First-principles data

According to PBEsol, a two-dimensional structure of Al₅Ga₃Te₄Se₄ (+0.8% biaxial strain in its plane) (remark: doubtful) has an ionization energy of 5.3 eV.

At the PBEsol level, Co3NiCu [R3m] (-1.6% uniaxial strain along [0001]) shows a lattice constant a of 2.462 Å, a lattice constant c of 29.91 Å, a density of 9.486 g/cm³, a mean distance to the nearest neighbour of 2.414 Å, a shortest distance from Cu to its first shell of neighbours of 2.462 Å and a longest distance from Cu to its first shell of neighbours of 2.501 Å.

According to r2SCAN, BaCdBiF [P4/nmm, no. 129] (+2% uniaxial strain along [001]) has a volume of 27 Å³/atom.

At the MACE-MPA-0 (machine-learned potential) level, InGa₂AlO₆ [R3, no. 146] (+0.5% biaxial strain in the (0001) plane) shows a volume of 10 Å³/atom.